Computed values

Zn2BeTe3 [P31] was studied in r2SCAN+rVV10, where its ΔEf equals -0.50 eV per atom. Fe3PtAl3Si [R3] was studied in DFT (r2SCAN), where its V/N equals 12.9 Å³ per atom.